Simulation summary

At the hybrid DFT (HSE06) level, tetragonal silver ruthenium oxide (AgRuO₄) [I4₁/a] shows a computed least direct gap of 0.77 eV.
At the HSEsol level, InGaO2 [Ima2] shows a computed least direct gap of 1.38 eV, a density of 6.30 g/cm³ and an energy above competing phases of 191 meV/atom.
According to hybrid DFT (HSE06), rhombohedral lutetium silver magnesium telluride (LuAgMgTe₃) [R3m] has a computed least direct gap of 2.35 eV.
At the r²SCAN+U level, Li2ZrMoO6 [R3] shows a computed least direct gap of 3.20 eV.
At the hybrid DFT (HSE06) level, triclinic SrCaTa₃NbSi₈O₂₈ [P1] shows a computed least direct gap of 5.15 eV.
According to hybrid DFT (HSE06), monoclinic CsRb₅BaSi₈O₂₀ [Cm] has a computed least direct gap of 5.86 eV and a computed band gap with spin-orbit coupling of 5.77 eV.
At the hybrid DFT (HSE06) level, rhombohedral Li₂Ge₂TeSe₂ [R3̄m] shows a computed least direct gap of 1.52 eV and a computed band gap with spin-orbit coupling of 1.42 eV.
At the hybrid DFT (HSE06) level, tetragonal copper gold tantalum telluride (CuAu₂TaTe₄) [P4̄2m] shows a computed least direct gap of 1.94 eV.
At the r²SCANh level, LaBiTc2O10 [P1] shows a computed least direct gap of 3.21 eV, a computed band gap with spin-orbit coupling of 3.20 eV, a density of 5.31 g/cm³ and an energy above competing phases of 11 meV/atom.
At the HSE06+D3 level, orthorhombic SbCl₂F [Pnma] shows a computed least direct gap of 4.62 eV, a density of 3.62 g/cm³ and an energy above competing phases of 28 meV/atom.
At the hybrid DFT (HSE06) level, monoclinic yttrium niobium oxide (YNb₃O₆) [Cm] shows a computed least direct gap of 1.53 eV and a computed band gap with spin-orbit coupling of 1.06 eV.
At the hybrid DFT (HSE06) level, BaPdO3 [P63/mmc] shows a computed least direct gap of 1.63 eV.